Calculated properties

r²SCAN+rVV10 predicts that a shorted capacitor of tetragonal (P42/nmc) HfO2 (100) between O-ended RuO2(100) electrodes (8 cation planes thick, clamped to the polar phase's lattice, pseudocubic indices, fourfold axis in the plane along the polar phase's long axis, rutile RuO2 strained to fit the film, abrupt single-domain model, at the wider of its two interfaces) (remark: not checked against measurements; the film's middle turned polar; an electrode reconstructed; the film reconstructed here) has an interfacial O–Ru contact density (O in the film, Ru in the electrode) of 7.6 per nm², a minimum O(film)–Ru(electrode) interatomic distance d_min of 1.95 Å, an average length of interfacial contacts between O atoms of the film and Ru atoms of the electrode of 1.98 Å, an interfacial Hf–O contact density (Hf in the film, O in the electrode) of 10.2 per nm², a minimum Hf(film)–O(electrode) interatomic distance d_min of 2.02 Å and an average length of interfacial contacts between Hf atoms of the film and O atoms of the electrode of 2.24 Å.
r²SCAN+rVV10 gives a ferroelectric o-phase (Pca21) Hf0.5Zr0.5O2 (111) layer between two grounded Ru (0001) contacts (6 cation planes thick, ordered alloy, hcp Ru strained to fit the film, single domain, polarization counted from cubic fluorite, with Ga in place of all the outermost cations and 1/2 O removed for each outermost cation at its top interface, polarized toward the top interface, at the interface that the polarization points toward) (remark: not checked against measurements; an interface reacted) an interfacial O–Ru contact density (O in the film, Ru in the electrode) of 8.8 per nm², a minimum O(film)–Ru(electrode) interatomic distance d_min of 1.99 Å, an average length of interfacial contacts between O atoms of the film and Ru atoms of the electrode of 2.06 Å, an interfacial Ga–Ru contact density (Ga in the film, Ru in the electrode) of 24.3 per nm², a minimum Ga(film)–Ru(electrode) interatomic distance d_min of 2.57 Å and an average length of interfacial contacts between Ga atoms of the film and Ru atoms of the electrode of 2.83 Å.